DFT results

1. gaseous [YMe3]2: PBE0-D3(BJ) magnitude of the dipole moment 0.02 D, HOMO energy, E_HOMO -6.30 eV, calculated HOMO/LUMO gap, ΔE_H-L 5.21 eV, ZPE 534.5 kJ/mol, S°(298 K) 596 J/(mol K), calculated harmonic wavenumber of the strongest IR absorption band 422 1/cm
2. gaseous Si3O2Cl8 (SMILES Cl[Si](Cl)(Cl)O[Si](Cl)(Cl)O[Si](Cl)(Cl)Cl), from the crystal with space group Pnma, 4 formula units per primitive cell: rev-vdW-DF2 net dipole moment 0.01 D, lowest normal-mode frequency (harmonic) 11 1/cm, mean Si-Cl bond length 2.031 Å, mean Si-O bond length 1.627 Å
3. gaseous TaF4Br: PBE0-D3(BJ) magnitude of the dipole moment 1.07 D, HOMO energy, E_HOMO -9.70 eV, calculated HOMO/LUMO gap, ΔE_H-L 6.84 eV, ZPE 25.8 kJ/mol, S°(298 K) 381 J/(mol K), calculated harmonic wavenumber of the strongest IR absorption band 661 1/cm
4. single gas-phase pair of neutral Si and Ir atoms, lowest electronic state found, positive if the Ir end is positive: scalar-relativistic r²SCAN μ(R = 0.6 Å) 0.57 D, μ(R = 0.7 Å) 0.90 D, μ(R = 0.8 Å) 1.67 D, μ(R = 0.9 Å) 2.43 D, μ(R = 1 Å) 3.41 D, μ(R = 1.1 Å) -1.67 D
5. gaseous MoO2Cl(NH2), name: amidochlorodioxomolybdenum: ωB97M-V without VV10//ωB97X-D3(BJ) magnitude of the dipole moment 3.77 D
6. gaseous MoCpMe(CO)3, name: tricarbonyl(cyclopentadienyl)(methyl)molybdenum: ωB97M-V without VV10//ωB97X-D3(BJ) magnitude of the dipole moment 3.56 D
7. gaseous Cu(OAc)2: PBE0-D3(BJ) magnitude of the dipole moment 0.02 D, HOMO energy, E_HOMO -7.61 eV, calculated HOMO/LUMO gap, ΔE_H-L 4.89 eV, ZPE 271.0 kJ/mol, S°(298 K) 431 J/(mol K), calculated harmonic wavenumber of the strongest IR absorption band 1535 1/cm
8. gaseous Se(NHMe)2: PBE0-D3(BJ) magnitude of the dipole moment 2.47 D, HOMO energy, E_HOMO -6.31 eV, calculated HOMO/LUMO gap, ΔE_H-L 5.95 eV, ZPE 287.1 kJ/mol, S°(298 K) 355 J/(mol K), calculated harmonic wavenumber of the strongest IR absorption band 535 1/cm
9. single gas-phase pair of neutral Ar and Pb atoms, lowest electronic state found, positive if the Pb end is positive: scalar-relativistic r²SCAN μ(R = 1.3 Å) -4.18 D, μ(R = 1.4 Å) -4.52 D, μ(R = 1.5 Å) -4.63 D, μ(R = 1.6 Å) -4.56 D, μ(R = 1.8 Å) -4.08 D, μ(R = 2 Å) -3.40 D
10. single gas-phase pair of neutral As and Nb atoms, lowest electronic state found, positive if the Nb end is positive: scalar-relativistic r²SCAN μ(R = 1.3 Å) -1.39 D, μ(R = 1.4 Å) -0.52 D, μ(R = 1.5 Å) 0.22 D, μ(R = 1.6 Å) 1.44 D, μ(R = 1.8 Å) 2.67 D, μ(R = 2 Å) 3.51 D
11. gaseous CF3COF, name: trifluoroacetyl fluoride: ωB97M-V without VV10//ωB97X-D3(BJ) magnitude of the dipole moment 0.70 D, mean static electronic polarizability ⟨α⟩ 4.79 Å3
12. gaseous CrO2(NEtMe)2: PBE0-D3(BJ) magnitude of the dipole moment 4.42 D, HOMO energy, E_HOMO -6.23 eV, calculated HOMO/LUMO gap, ΔE_H-L 3.98 eV, ZPE 600.7 kJ/mol, S°(298 K) 508 J/(mol K), calculated harmonic wavenumber of the strongest IR absorption band 1030 1/cm
13. an isolated pair of neutral Sn and Pt atoms, lowest electronic state found, positive if the Pt end is positive: scalar-relativistic r²SCAN μ(R = 0.9 Å) -1.25 D, μ(R = 1 Å) -0.69 D, μ(R = 1.1 Å) -0.53 D, μ(R = 1.2 Å) -0.21 D, μ(R = 1.3 Å) -0.18 D, μ(R = 1.4 Å) -1.19 D
14. gaseous La(iPrCp)2, name: bis(isopropylcyclopentadienyl)lanthanum: ωB97M-V without VV10//ωB97X-D3(BJ) magnitude of the dipole moment 2.09 D
15. an isolated pair of neutral Sc and Mn atoms, lowest electronic state found, positive if the Mn end is positive: scalar-relativistic r²SCAN μ(R = 1.8 Å) -1.22 D, μ(R = 2 Å) -1.89 D
16. gaseous [La(NCO)3]2: PBE0-D3(BJ) magnitude of the dipole moment 0.01 D, HOMO energy, E_HOMO -8.47 eV, calculated HOMO/LUMO gap, ΔE_H-L 6.51 eV, ZPE 206.5 kJ/mol, S°(298 K) 689 J/(mol K), calculated harmonic wavenumber of the strongest IR absorption band 2302 1/cm
17. single gas-phase pair of neutral B and Cr atoms, lowest electronic state found, positive if the Cr end is positive: scalar-relativistic r²SCAN μ(R = 0.1 Å) 1.89 D, μ(R = 0.125 Å) 3.08 D, μ(R = 0.15 Å) 3.03 D, μ(R = 0.2 Å) 2.80 D, μ(R = 0.25 Å) 2.55 D, μ(R = 0.3 Å) 2.30 D
18. gaseous CdBr, name: cadmium monobromide: ωB97M-V without VV10//ωB97X-D3(BJ) magnitude of the dipole moment 3.35 D
19. gaseous Zr(NiPr2)4: PBE0-D3(BJ) magnitude of the dipole moment 0.54 D, HOMO energy, E_HOMO -5.45 eV, calculated HOMO/LUMO gap, ΔE_H-L 5.14 eV, ZPE 2048.7 kJ/mol, S°(298 K) 947 J/(mol K), calculated harmonic wavenumber of the strongest IR absorption band 3053 1/cm
20. gaseous GeCl(NH2), name: amidochlorogermanium: ωB97M-V without VV10//ωB97X-D3(BJ) magnitude of the dipole moment 2.87 D
21. gaseous TaHCl4: PBE0-D3(BJ) magnitude of the dipole moment 0.45 D, HOMO energy, E_HOMO -8.66 eV, calculated HOMO/LUMO gap, ΔE_H-L 5.42 eV, ZPE 33.9 kJ/mol, S°(298 K) 381 J/(mol K), calculated harmonic wavenumber of the strongest IR absorption band 383 1/cm
22. single gas-phase pair of neutral Xe and Tl atoms, lowest electronic state found, positive if the Tl end is positive: scalar-relativistic r²SCAN μ(R = 0.4 Å) -1.80 D, μ(R = 0.45 Å) 0.32 D, μ(R = 0.5 Å) 0.21 D, μ(R = 0.6 Å) -1.75 D, μ(R = 0.7 Å) -0.60 D, μ(R = 0.8 Å) 1.73 D
23. gaseous Hf(MeCp)(NMe2)3, name: tris(dimethylamido)(methylcyclopentadienyl)hafnium: ωB97M-V without VV10//ωB97X-D3(BJ) magnitude of the dipole moment 0.61 D
24. gaseous Sc(SiCl3)Cl2: ωB97X-D3(BJ) permanent electric dipole moment (μ) 1.31 D